Computed values

A Ga atom (bonded to 6 O; 3.02 Å from the defect) at interstitial H (charge -1; as H on metal; nearest metals Ga at 1.6 Å, Ga at 2.6 Å, In at 2.7 Å, Zn at 2.9 Å and Ga at 3.0 Å) in amorphous InGaZnO4 was studied in r2SCAN meta-GGA (remark: such values missed their lab check; a learned potential made the glass; usually not the lowest form at this charge; the sign means little, as η is near 1), where its nuclear quadrupole coupling constant C_Q of ⁷¹Ga equals 8.8 MHz and its quadrupole asymmetry parameter η equals 0.92.
Within r2SCAN with semicore states, a Ga atom (bonded to 4 O at 1.82 to 1.87 Å) (the 3rd highest in coupling of 3 such) in amorphous Ga2O3 (pristine, quenched model 2) (remark: such values missed their lab check; a learned potential made the glass) is found to have a nuclear quadrupole coupling constant C_Q of ⁷¹Ga of -17.6 MHz.
Within r2SCAN meta-GGA, a Ga atom (bonded to 5 O at 1.86 to 2.22 Å) in a-In-Ga-O (cation ratio In:Ga = 1:1) (pristine, quenched model 4) (remark: such values missed their lab check; a learned potential made the glass) is found to have a nuclear quadrupole coupling constant C_Q of ⁷¹Ga of -19.2 MHz and a quadrupole asymmetry parameter η of 0.26.
Within LAK on r2SCAN geometries, a Ga atom (bonded to 5 O; 3.64 Å from the defect) at an O vacancy holding two H (charge +2; as one H on metal and a hydroxyl; the missing O was bonded to 1 Ga and 3 Zn; nearest metals Ga at 1.7 Å, Zn at 2.1 Å, Zn at 2.2 Å, Zn at 2.7 Å and Ga at 3.0 Å) in amorphous In-Ga-Zn oxide (In:Ga:Zn = 1:3:2) (remark: such values missed their lab check; a learned potential made the glass; includes a lasting rearrangement of the glass) is found to have a nuclear quadrupole coupling constant C_Q of ⁷¹Ga of 31.3 MHz.